Calculated properties

a shorted capacitor of polar (Pca21) HfO2 (001) between W(110) electrodes, 8 cation planes thick, bcc W strained to fit the film, abrupt single-domain model, polarization counted from cubic fluorite, with 1/2 O removed for each outermost cation at its top interface, polarized toward the top interface; PBEsol with a finer k-mesh on r2SCAN+rVV10 geometries (remark: not checked against measurements; includes any change in the interface's reconstruction); uncorrected reaction energy for oxygen loss from the stoichiometric interface, referred to O₂ at 0 K: 4.55 eV per O removed